crystal	space group	method	remark	mixing energy relative to InGeTe and InPbTe in the R-3m structure [meV/atom]
In4PbGe3Te4	Pm	r²SCAN	doubtful: it includes the strain energy of another functional's geometry	-3.491
In2PbGeTe2	Cm	rVV10	-	0.478
In4Pb3GeTe4	Pm	HSE06+D3(BJ)	doubtful: it includes the strain energy of another functional's geometry	0.405